Computed values

When an O atom (bonded to 1 Ga and 3 Zn; 2.82 Å from the defect) at an O vacancy with one H 2.6 Å away (charge -1; as H on metal; the missing O was bonded to 1 Ga and 2 Zn; the metals nearest to the vacant site are Zn at 1.4 Å, Zn at 1.5 Å, Zn at 1.8 Å, Ga at 2.5 Å and Zn at 2.9 Å) in non-crystalline Ga-Zn oxide of metal composition Ga:Zn = 1:5 is calculated with DFT-r2SCAN (remark: such values missed their lab check; a learned potential made the glass; it may ionize in a larger cell; metals trap two of the electrons, and in HSE06 such forms are almost never as stable as charge +1), the ¹⁷O C_Q is -2.32 MHz and the EFG tensor asymmetry is 0.53.